Calculated properties

trigonal TiSe2(0001) on a cubic CdTe(110) substrate by r2SCAN+rVV10 with HSE06 band edges (remark: this method failed a lab check: a barrier's change between two metals on one substrate) -> ΦBn 1.09 eV, ΦBp 0.20 eV